Computed values

At the SCAN+rVV10 level, LaYMn$_{4}$Si$_{4}$ (space group P4/mmm) shows a density of states N(E) averaged over approximately E$_{F}$ ± 0.4 eV of 0.562 states/eV per atom, a spin polarization around the Fermi energy of -34.91 % and a maximum site-projected spin moment of 2.486 Bohr magnetons.
At the HSE06 hybrid DFT level, a sheet of Pt$_{3}$TeSe$_{5}$ (remark: doubtful) shows an E$_{vac}$ − E$_{VBM}$ of 6.09 eV.
At the GGA-PBEsol level, Ca3Mg5C16 (space group Fmmm) shows a calculated band gap E$_{g}$ of 1.66 eV.
At the DFT-LDA level, the (010) face of CsNa$_{2}$H$_{3}$ (space group Immm) (9.5 Å film) (remark: doubtful: it includes the strain energy of another functional's geometry) shows a surface energy per unit area of 0.37 J m⁻².
At the GGA-PBEsol level, Hf$_\text{Mo}$ in Nb$_{2}$TiMoC$_{4}$ (space group I-4m2) (1 in 4) shows a substitution energy E$_{sub}$ of -2.12 eV.
At the r2SCAN meta-GGA level, neutral Vac$_\text{Au}$ (site 2 of 3) in Au$_{5}$Ag$_{6}$Sn (space group Immm) (36-atom cell) shows an average nearest-neighbor outward relaxation at the defect site of -0.043 Å and a largest displacement of a host atom of 0.083 Å.
At the MVS level, a (11-20) film of Sc$_{4}$Pt$_{2}$CuZn (about 9 Å thick ({110} on the underlying cubic axes), with Au for the outermost Cu) shows a work function Φ of 3.75 eV.
At the rVV10 level, a sheet of PdSnSe3 (space group P21/m) (2 layers) shows a cleavage energy E$_{cl}$ of 0.47 J m⁻².
According to optB88-vdW, Ag$_{2}$HgO$_{4}$ (space group I4$_{1}$/a) has an electron effective mass m* of 2.27 m_0.
At the GGA-PBEsol level, neutral Vac$_\text{Ru}$ (11-fold site) in YRu$_{6}$P$_{4}$ (space group P-6m2) (33-atom cell, from the pure elements) shows a defect formation enthalpy ΔH$_{f}$ of 1.95 eV.
According to r2SCAN meta-GGA, the (100) face of MnVSb$_{2}$O$_{8}$ (space group Cmmm) (9.7 Å film) has a density of states N(E) averaged over approximately E$_{F}$ ± 0.2 eV of 0.221 states/eV per atom, a spin polarization around the Fermi energy of 95.33 % and a maximum site-projected spin moment of 3.182 Bohr magnetons.
According to optB88-vdW, Y$_{3}$Ni$_{2}$AuIn$_{3}$ (space group P31m) has a density of states N(E) averaged over approximately E$_{F}$ ± 0.4 eV of 0.638 states/eV per atom.
According to r2SCAN meta-GGA, Ni$_{3}$O$_{4}$ (space group I4$_{1}$/amd) has a density of states N(E) averaged over approximately E$_{F}$ ± 0.4 eV of 0.545 states/eV per atom, a spin polarization around the Fermi energy of 43.41 % and a maximum site-projected spin moment of 1.532 Bohr magnetons.
At the GGA-PBEsol level, Cr$_{4}$Cu$_{2}$CN (space group Pmm2) shows a calculated density of 7.389 g/cm3, an avg. NN distance r$_{NN}$ of 2.030 Å, an a of 2.711 Å, a b lattice parameter of 3.867 Å, a lattice parameter c of 7.740 Å and an average distance d$_{avg}$ from N to the 6 nearest atoms of 1.919 Å.
According to vdW-DF3-opt1, Hg$_\text{Al}$ in B8 aluminum phosphide (1 in 18) has a density of states N(E) averaged over approximately E$_{F}$ ± 0.4 eV of 0.240 states/eV per atom.
According to MACE-MPA-0 (machine-learned potential), neutral Sc$_\text{i}$ in ScPt$_{2}$Sn (space group P6$_{3}$/mmc) (32-atom cell, from the pure elements) has a defect formation enthalpy ΔH$_{f}$ of -0.23 eV.
At the PBEsol+DMFT level, neutral Mn$_\text{Mg}$ (next to 10 Mg and 2 Mn) in Mg$_{14}$MnBi (space group P-6m2) (32-atom cell) shows a largest paramagnetic-state d-shell local moment at long times of 3.719 Bohr magnetons and a largest instantaneous d-shell magnetic moment of 3.794 Bohr magnetons.
At the HISS level, neutral Vac$_\text{W}$ (next to 3 S and 3 Se) in W$_{2}$Mo$_{3}$S$_{6}$Se$_{4}$ (space group Cm) (30-atom cell) (remark: doubtful) shows a net spin magnetisation per cell of 0.000 Bohr magnetons.
According to r2SCAN meta-GGA, the (101) face of MgIn$_{2}$Po$_{4}$ (space group I-42m) (17.1 Å film) has a surface energy per unit area of 0.32 J m⁻².
According to PET-OMAD-S (machine-learned potential), NbRuAl$_{2}$ (space group P4/mmm) has a single-crystal elastic constant C44 of 108.3 GPa and a Poisson's ratio (Hill) of 0.269.
According to HSE06 hybrid DFT, Y2Pt3AuAl4 (space group P-4m2) has a density of states N(E) averaged over approximately E$_{F}$ ± 0.4 eV of 0.483 states/eV per atom.
At the r2SCAN meta-GGA level, neutral Vac$_\text{Si}$ in Zr$_{3}$Co$_{4}$Ge$_{2}$Si$_{2}$ (space group Immm) (33-atom cell) shows a density of states N(E) averaged over approximately E$_{F}$ ± 0.4 eV of 0.685 states/eV per atom.
At the optB88-vdW level, Sb$_\text{Se}$ (site 2 of 4) in Ta$_{2}$WMoSe$_{8}$ (space group P-6m2) (1 in 32) shows a density of states N(E) averaged over approximately E$_{F}$ ± 0.4 eV of 0.476 states/eV per atom.
According to HSE06 hybrid DFT, a (101) film of Ti$_{2}$WSi$_{2}$ (about 11 Å thick (on the ordered crystal's own axes)) has a work function Φ of 4.01 eV.